| formula | system | functional | remark | TS energy shift, covered minus clean surface, gas-referenced [eV] |
|---|---|---|---|---|
| reaction Ru(cymene)(chd)* → Ru(cyclo[C(C(CH3)2)CHCHC(CH3)CHCH])(chd)* + H* on Ru(0001) precovered with 5.0 H per nm² | 1.59 nm² cell, chd: 1,3-cyclohexadiene, cymene: p-cymene | RPBE//rev-vdW-DF2 | the search may have missed a lower arrangement of the layer | 0.19 |
| HI* → H* + I* on O-precovered Mo(110) (10.7 O/nm²) | supercell area of 1.12 nm² | optB88-vdW//rev-vdW-DF2 | the same calculation in rev-vdW-DF2 missed its lab check on clean surfaces' barriers; the layer has a lower arrangement that the search missed; the saddle is mainly another motion than the bond's breaking; the clean surface's value is doubtful | 0.32 |